Computed values

Compound; Functional; Total-energy change for the migration step [eV]; Migration barrier height ΔEm [eV]
germanium migration along the Si⁰–Si³⁺–O pathway in model A of the interface between (001) silicon and SiO2 (entry 1, with Si–Si bond length 2.39 Å and Si–O–Si bond angle 118°) under an applied strain of +0.6%; PET-MAD (a learned potential); 0.865; 0.865
boron diffusing via Si⁰–Si³⁺–O at the -3.0%-strained SiO2/Si(110) interface with net charge +1 (model A, entry 1: Si–Si bond length 2.33 Å, Si–O–Si bond angle 125°); PET-MAD (a learned potential); -1.15; 1.48